DFT results

At the HSE06 level, polar o-ZrO2 co-doped on the cation sublattice with In (12.5%) and Ta (12.5%) (zero stress, single Zr24In4Ta4O64 SQS, single domain, axis 1 ∥ long axis, axis 3 ∥ P (fluorite reference)) (remark: not checked against measurements) shows an e33 of -1.83 C m⁻², an e31 of -3.28 C m⁻², an e32 of -2.02 C m⁻², an e15 of -0.51 C m⁻² and an e24 of 0.51 C m⁻².
At the r²SCAN+rVV10 level, a C atom (bonded to H and 2 C; C-C 1.35 to 1.49 Å; one of 2 alike) of gaseous cyclopentadiene (CpH) (isolated gas-phase molecule) shows a C–H bond length of 1.08 angstrom.
According to r²SCAN+rVV10, a shorted capacitor of tetragonal (P4mm) BaTiO3 (001) between RuO2-ended SrRuO3(001) electrodes (17 cation planes thick, ending in BaO, cubic perovskite SrRuO3 strained to fit the film, abrupt single-domain model, with Sr in place of all the outermost cations at its top interface, polarized away from the top interface) (remark: not checked against measurements) has a thickness-direction zero-field polarization of the structure midway through the film of 20.0 μC cm⁻², a mid-film ε⊥ (vs. bulk clamped to the film's in-plane lattice) of -1.1 % and a mean out-of-plane polar shift between the cation and anion sublattices in the bulk of 0.14 angstrom.
At the HSE06 on r²SCAN+rVV10 geometries level, polar orthorhombic (Pca21) ZrO2 with Ca on 3.12% of the cation sites and compensating vacancies on 1.56% of the O sites (stress-free, one quasi-random Zr31CaO63 cell, uniform polarization reversal through the tetragonal structure) (remark: not checked against measurements) shows a transition-state energy for polarization switching, relative to the initial polar state of 30.3 meV per formula unit.
According to r²SCAN on r²SCAN+rVV10 geometries, an N atom (bonded to 2 C and Hf; one of 2 alike) of intact adsorbed HfCp(NMe2)3 on O-precovered Ru(0001) (0.25 ML, hcp sites, 2×2) (adsorption density 0.99 nm⁻²) has an atoms-in-molecules (AIM) charge on N in the ground state of -1.25 e and a max–min spread in initial-state N 1s chemical shifts among like atoms of 0.32 eV.
At the RPBE//rev-vdW-DF2 level, atomic O adsorbed on Si-terminated ZrSi2(021) (axes c < a < b) (remark: the same calculation in rev-vdW-DF2 missed its lab check) shows a formation energy with H2O(g) and H2(g) as reference states of -1.07 eV.
At the r2SCAN level, a Zn_Ga-Si_Ga pair in monoclinic InGaZnO4 [P2/m, #10] (ordered rows of gallium and zinc, defect charge 0) (remark: such values missed their lab check, which had only other elements) shows a ΔEB(Ga 2p) w.r.t. perfect bulk (initial-state approx., 1 atom, 4.9 Å from defect center) of 0.27 eV.
According to PBE0-D3(BJ)/SMD//B3LYP-D4, Si–H oxidation in SiH(GeH3)F–H (SiGe model cluster) by HO2⁻(aq) (3 extra explicit H2O, [etchant] = 1 M, multistep oxidation pathway) (remark: this method missed its lab check; no saddle was found, so a constrained structure stands in for it; in ωB97M-V/SMD it lies below a neighboring minimum, so is no barrier from that side) has a relative Gibbs energy of TS1 (Si-O formation, 25 °C, separated reactants taken as zero) of 22.4 kJ/mol.
According to r²SCAN with semicore states, a Ga atom (bonded to 4 O at 1.83 to 1.89 Å) (the lower in coupling of 2 such) in a-GaZnO (Ga:Zn = 1:5) (no defects, quench #2) (remark: such values missed their lab check; a learned potential made the glass; the sign means little, as η is near 1) has a NQCC C_Q for Ga-71 of -15.1 MHz.
According to r²SCAN+rVV10//rev-vdW-DF2, SiF3I/t-WSi2(112) (Si-terminated) (remark: the same calculation in rev-vdW-DF2 missed its lab check) has a ΔE_ads (negative for stable adsorption) of -0.40 eV and a formation energy relative to HF(g), SiH4(g), HI(g) and H2(g) of -5.14 eV.
At the HSE06 level, orthorhombic Y3Ag3Ga8 [Immm, #71] (r2SCAN-relaxed structure, a < b < c) shows a ballistic conductance per unit area across the (001) plane of 0.228 ×10¹⁵ S/m², a ballistic conductance per unit area across the (100) plane of 0.245 ×10¹⁵ S/m², a ballistic conductance per unit area across the (010) plane of 0.162 ×10¹⁵ S/m², a ballistic conductance per unit area across the (110) plane of 0.236 ×10¹⁵ S/m², a ballistic conductance per unit area across the (101) plane of 0.242 ×10¹⁵ S/m² and a ballistic conductance per unit area across the (011) plane of 0.202 ×10¹⁵ S/m².
According to r²SCAN+rVV10, MeOH adsorbed on α-cristobalite SiO2(101) with 2.4 OSiMe3 and 2.4 OH per nm² (adsorbed without dissociation, 0.61/nm²) (remark: one of several forms of this termination) has a substrate deformation energy E_def,sub of 0.13 eV, an E_def(adsorbate) of 0.01 eV, an interaction energy between the deformed adsorbate and the deformed surface of -0.91 eV, a nonlocal correlation contribution to the adsorption energy (dispersion) of -0.22 eV, a change in zero-point vibrational energy on adsorption of 0.07 eV and a maximum harmonic frequency of the adsorbate of 3690 cm⁻¹.
At the ωB97X-D3(BJ) level, gaseous AsOBr (name: bromooxoarsenic) shows an arsenic–oxygen distance of 1.599 angstrom, an arsenic–bromine distance of 2.337 angstrom and a Br–As–O valence angle of 106 degrees.
According to PBEsol, the Σ9 (111)/(-1-15)[1-10] asymmetric tilt grain boundary in CsCl-type RhAl (remark: not checked against measurements) has a work of separation per unit area of 3.40 J m-2.
According to r²SCAN+rVV10, perovskite SrTiO3 ((001) film at -0.5% biaxial strain, space group I4cm) (remark: not checked against measurements) has a strain energy E_strain relative to the zero-stress cell of 1.4 meV per formula unit and a mean of the two in-plane principal stresses (tension taken as positive) of -1.1 GPa.
At the B3LYP-D4/C-PCM level, the aqueous cleavage of the Si-Si bond of SiH2(OH)-SiH(SiH3)2 (a cluster model of silicon) by water (3 further explicit waters, in pure water, direct path with no adduct) (remark: this method missed its lab check) shows a free energy rise between the two structures that determine the ωB97M-V barrier (25 °C) of 98.7 kJ/mol.
According to LC-ωPBE-D3(BJ)/SMD//B3LYP-D4, aqueous Ge-O scission with H2O2 as the etching species (no O-O cleavage, GeCl3-OGeH3 cluster for GeO2) (associative pathway, 3 additional explicit waters, etchant concentration 1 mol/L) (remark: this method missed its lab check; the change with temperature is unreliable) has a log10 of the Eyring rate constant per bond (s⁻¹) at 80 °C and 1 M etchant of 1.2.
At the HSE06 level, fluorite-type PtGa2 [Fm-3m, #225] (r2SCAN-optimized geometry) shows a ballistic conductance per unit area across the (001) plane of 0.944 ×10¹⁵ S/m², a ballistic conductance per unit area across the (110) plane of 0.897 ×10¹⁵ S/m² and a ballistic conductance per unit area across the (111) plane of 0.943 ×10¹⁵ S/m².
According to ωB97M-V//ωB97X-D3(BJ), gaseous ZrCl3(OPh) (name: trichloro(phenoxo)zirconium) has an energy change on structural relaxation of the cation after vertical ionization of -0.45 eV and an energy change of the anion on relaxation from the neutral geometry of -0.73 eV.
According to r²SCAN+rVV10, NaCl-type Al0.67Sc0.33N with Hf on 18.8% of cation sites, compensated by 6.25% cation-site vacancies (fully relaxed, single Al20Sc16Hf9N48 SQS) has a Sc effective coordination number of 5.7, a mean bond distance of Sc to its bonded neighbours of 2.192 angstrom, an Al effective coordination number of 5.5, a mean bond distance of Al to its bonded neighbours of 2.073 angstrom, a Hf effective coordination number of 5.7 and a mean bond distance of Hf to its bonded neighbours of 2.161 angstrom.
According to RPBE//rev-vdW-DF2, the formation of NH* and OH* from NH2* and O* on the (001) facet of β-Mo2N terminated by both molybdenum and nitrogen (remark: not checked against measurements) has a reaction energy with each species adsorbed separately of 0.13 eV.
According to rev-vdW-DF2, the elementary step CHCHCHCHCHO* + O* → CHCHCHCCHO* + OH* on Ir(111) has a dTS(C-H), breaking bond of 1.33 angstrom, a H-O bond length in the transition state (forming bond) of 1.32 angstrom, a ν_imag of the transition state (magnitude, slab frozen) of 1312 cm⁻¹, a net Bader charge of the adsorbate at the transition state of -1.11 e and a ZPE(TS) − ZPE(reactant state) of -0.15 eV.
According to HSE06, a V_O-C_O pair in α-Al2O3 [R-3c, #167] (charge -1, spin 1/2, about C1 symmetry, nucleus: Al with 5 O at 1.86 to 1.97 Å, with the most spin) (remark: the isotropic part lacks core polarization) has a smallest-magnitude principal value of the ²⁷Al hyperfine tensor of 310 MHz, a ²⁷Al principal hyperfine constant Aii (middle in magnitude) of 310 MHz and a ²⁷Al principal hyperfine constant Aii (largest in magnitude) of 370 MHz.
According to r²SCAN+rVV10, the reaction O-H* + MoF6 → O-MoF5* + HF on a-Si2N2O with mixed termination (1.7 NH2 + 3.4 OH + 3.4 NH per nm²) (slab cell with a surface area of 1.18 nm²) (remark: this method missed its lab check on barriers; its edge-sharing tetrahedra may be unusually reactive; one patch of a glass that a learned potential made; the slab has a lower form) has an apparent barrier (transition state vs. separated reactants) of -0.54 eV.